With DFT (PBEsol), we obtain for Ag$_4$In$_4$Se$_7$Te (space group P1, triclinic) an excess enthalpy over a mechanical mixture of P21 AgInTe$_2$ and P21 AgInSe$_2$ of 0.679 meV per atom.